DFT results

Task: estimate the HSE06 ΔSCF on r2SCAN+rVV10 geometries result for a C atom (in C2H6ClO3Si; bonded to 3 H and Si) of the adsorbed product of the step O-SiMe2Cl* + O3 → O-SiMeCl(OOOMe)* (earlier: SiMe2Cl2 binds at O-H and loses Cl as HCl) on α-cristobalite SiO2(101) surface with 4.9 single silanol groups per nm² (surface coverage 0.61 nm⁻²) (remark: its lab check passed, but had no case like this; the product may have lower forms).
Answer: BE(C 1s) relative to E_vac of the surface prior to adsorption (single-line experimental calibration) 290.16 eV

Q: What does HSE06 ΔSCF on r2SCAN+rVV10 geometries give for a C atom (bonded to 3 H and Si; C-Si 1.87 Å) of intact adsorbed SiMe2(NMe2)2 on a-Al2O3 with F coverage of 7.2 nm⁻² (surface coverage 0.90 nm⁻²) (remark: its lab check passed, but had no case like this; one small patch, and a learned potential made the glass; the surface is metastable, as it has a lower form)?
A: The BE(C 1s) relative to E_vac of the surface prior to adsorption (single-line experimental calibration) is 291.79 eV.

Task: estimate the r2SCAN ΔSCF on r2SCAN+rVV10 geometries result for a C atom (in C4H13HfN2O; bonded to 3 H and N; one of 4 alike) of the adsorbed product of the step O-Hf(NMe2)3* + H2O → O-Hf(NMe2)2(OH)* + HNMe2 (earlier: Hf(NMe2)4 binds at O-H and loses NMe2 as HNMe2) on hydroxyl-covered monoclinic HfO2(001) with a bridging OH density of 7.6 × 10¹⁴ cm⁻² (surface coverage 0.95 nm⁻²) (remark: its lab check passed, but had no case like this; the product may have lower forms).
Answer: BE(C 1s) relative to E_vac of the surface prior to adsorption (single-line experimental calibration) 290.55 eV

Task: estimate the RPBE ΔSCF on r2SCAN+rVV10 geometries result for a C atom (in a molecule with no bond to the surface; bonded to 3 H and O) of intact adsorbed SiMe3(OMe) on Ru(0001), with a quarter layer of O in hcp hollows (2×2) (coverage 0.99 per nm²) (remark: its lab check passed, but had no case like this).
Answer: C 1s core-level binding energy relative to EF (calibrated against one experimental peak) 286.08 eV

Q: What does HSE06 ΔSCF on r2SCAN+rVV10 geometries give for a C atom (in C5H16NSi2; bonded to 3 H and Si; one of 5 alike) of reacted SiMe3(NHSiMe3) (split into C5H16NSi2 (on Al and N) and CH3 (on Al)) on clean AlN(10-10) (surface coverage 0.59 nm⁻²) (remark: its lab check passed, but had no case like this; other products may be lower)?
A: The BE(C 1s) relative to E_vac of the surface prior to adsorption (single-line experimental calibration) is 289.14 eV.

Task: estimate the HSE06 ΔSCF on r2SCAN+rVV10 geometries result for a C atom (bonded to 3 H and Si; C-Si 1.86 Å) of intact adsorbed SiMe3Cl on clean β-Si3N4(10-10) slab (surface coverage 0.76 nm⁻²) (remark: its lab check passed, but had no case like this; at best metastable, as a reacted form is lower).
Answer: BE(C 1s) relative to E_vac of the surface prior to adsorption (single-line experimental calibration) 291.06 eV

Q: What does PBEsol ΔSCF on r2SCAN+rVV10 geometries give for a C atom (bonded to 2 H, C and S) of intact adsorbed BuSH on bare cubic TaN(100), distorted (coverage 0.65 per nm²) (remark: its lab check passed, but had no case like this; the thin slab distorts; the surface is metastable, as it has a lower form; the slab is probably too thin, so it may be 0.4 eV off)?
A: The C 1s core-level binding energy relative to EF (calibrated against one experimental peak) is 286.10 eV.

Q: What does PBEsol ΔSCF on r2SCAN+rVV10 geometries give for a C atom (bonded to H, 2 C and Ru; C-C 1.44 to 1.49 Å, C-Ru 2.22 Å; one of 2 alike) of intact adsorbed Ru(EtCp)2 on bare Ge(100) slab with p(2×2) dimer buckling (surface coverage 0.78 nm⁻²) (remark: its lab check passed, but had no case like this; partly dissociated, with a bond stretched by over 18%)?
A: The BE(C 1s) relative to E_vac of the surface prior to adsorption (single-line experimental calibration) is 289.01 eV.